Simulation summary

1. cubic LaCuO3 (lanthanum copper oxide) (Pm-3m, cubic): DFT (PBEsol) electronic DOS in a window of about ±0.2 eV centered on the Fermi energy 0.224 states/eV per atom
2. A15 Fe (Pm-3n): DFT-LDA electronic DOS in a window of about ±0.2 eV centered on the Fermi energy 1.755 states/eV per atom, spin polarization near the Fermi level 41.91 %, largest single-site spin moment (m_max) 1.891 μB [experimental value: Fe (γ (fcc), Fm-3m): ordered moment = 0.7 μB (for Fe, approximate, metastable γ-Fe at low temperature)]